DFT results

| Crystal | Symmetry | System | Functional | Remark | Result |
|---|---|---|---|---|---|
| TaPd | P4/nmm | +2% uniaxial strain along [100], other dimensions held | LAK | - | density of states N(E) averaged over approximately EF ± 0.2 eV 0.465 states/eV per atom; average Fermi velocity 4.963 10⁵ m/s |
| Al2CuIr | Cmme | -0.8% uniaxial strain along [010] | r2SCAN+D3(BJ) | - | density of states N(E) averaged over approximately EF ± 0.2 eV 0.076 states/eV per atom; strain energy 0.843 meV atom⁻¹; uniaxial stress (tension positive) -2.612 GPa |
| InGeTe2 | P4/mmm | - | DFT-PBEsol | - | density of states N(E) averaged over approximately EF ± 0.2 eV 0.498 states/eV per atom; average Fermi velocity 5.650 10⁵ m/s |
| ordered W1.5Mo0.5Si | Fmm2 | on the lattice of Ta3MoSi2 | DFT (LDA) | - | density of states N(E) averaged over approximately EF ± 0.2 eV 0.691 states/eV per atom |
| In3CuSc2 | P3m1 | - | r2SCAN+D3(BJ)-ATM | - | density of states N(E) averaged over approximately EF ± 0.2 eV 0.219 states/eV per atom |
| Pd4Ir3La2 | Fmmm | - | DFT-PBEsol | - | density of states N(E) averaged over approximately EF ± 0.2 eV 0.828 states/eV per atom |
| RuTlRbF6 | F-43m | on the lattice of KTlRuF6 | DFT-PBEsol | doubtful: the average over energy may be far from the value at the Fermi level itself, and can even change the other way | density of states N(E) averaged over approximately EF ± 0.2 eV 0.870 states/eV per atom |
| MnAu2Ag6 | P-1 | -1% uniaxial strain along [100] | WC | - | density of states N(E) averaged over approximately EF ± 0.2 eV 0.355 states/eV per atom; DOS spin polarization near EF -19.97 %; max. atomic spin moment ms 4.016 μB |
| LaCuSe | P4/nmm | - | MS0 | - | density of states N(E) averaged over approximately EF ± 0.2 eV 0.093 states/eV per atom |
| VCr2CdO6 | R3 | - | r2SCAN+rVV10 | doubtful: the run may have ended in a false, metastable or unconverged electronic or spin state | density of states N(E) averaged over approximately EF ± 0.2 eV 0.427 states/eV per atom; DOS spin polarization near EF 100 % |
| VTiN2 | R-3m | -1.2% uniaxial strain along [11-20] | MS-PBEl | - | density of states N(E) averaged over approximately EF ± 0.2 eV 0.513 states/eV per atom; average Fermi velocity 4.905 10⁵ m/s |
| Ga2CoFeRe2Mo2 | P-4m2 | - | DFT-PBEsol | - | density of states N(E) averaged over approximately EF ± 0.2 eV 0.703 states/eV per atom; DOS spin polarization near EF 9.97 %; max. atomic spin moment ms 0.163 μB |
| PdCoSi2 | P21 | - | DFT-PBEsol | - | density of states N(E) averaged over approximately EF ± 0.2 eV 0.427 states/eV per atom |
| Pd7Ta | Fm-3m | - | DFT-r2SCAN | - | density of states N(E) averaged over approximately EF ± 0.2 eV 0.738 states/eV per atom |
| FeMn2Ge | P4/mmm | - | DFT (LDA) | - | density of states N(E) averaged over approximately EF ± 0.2 eV 0.758 states/eV per atom; average Fermi velocity 2.233 10⁵ m/s; DOS spin polarization near EF 28.78 %; max. atomic spin moment ms 1.877 μB; magnetocrystalline anisotropy energy (positive for an easy axis) 0.016 meV atom⁻¹; magnetocrystalline anisotropy energy per unit volume (positive values favor an easy axis) 0.215 MJ/m³ |
| 1T-WSe2 | P-3m1 | - | GFN1-xTB (tight binding) | - | density of states N(E) averaged over approximately EF ± 0.2 eV 0.269 states/eV per atom; average Fermi velocity 4.898 10⁵ m/s |